DFT results

At the DFT-HSE06 level, a missing Sn atom (v_Sn) in ordered Sn0.5Ge0.5O2 (Cmmm, #65) shows a transition level above valence band (+1/0) of 0.99 eV, a transition level below conduction band (+1/0) of 1.98 eV, a transition level above valence band (0/-1) of 2.01 eV, a transition level below conduction band (0/-1) of 0.96 eV, a transition level above valence band (-1/-3) of 2.11 eV and a transition level below conduction band (-1/-3) of 0.86 eV.
At the DFT-r2SCAN level, a (10-11)-oriented CaLa2C surface (P-3m1, #164) (terminated by La over C) shows a work function of 2.35 eV.